MoCl4 on Al/Mo(321) at an Al precoverage of 5.4 atoms/nm², 1.11 nm² cell by r2SCAN+rVV10//rev-vdW-DF2 (remark: the same calculation in rev-vdW-DF2 missed its lab check on clean surfaces; it may split as it lands; an adsorbed state may be short-lived) → ΔE_ads relative to the clean surface (positive = weaker adsorption) 1.65 eV